Calculated properties

CdMnS₂ in Cm
functional: DFT-r2SCAN
mean bond length between the S site and its 4 nearest neighbours: 2.483 Å

BeCuGaS₃ in Cc
functional: DFT-r2SCAN
mean bond length between the S site and its 4 nearest neighbours: 2.235 Å